Simulation summary

formula, space group, method, remark, maximum zone-center phonon frequency (no LO-TO splitting) [cm-1]
Ti₃ZrN₂, Amm2, PET-OMat-S (machine-learned potential), without LO-TO splitting, 567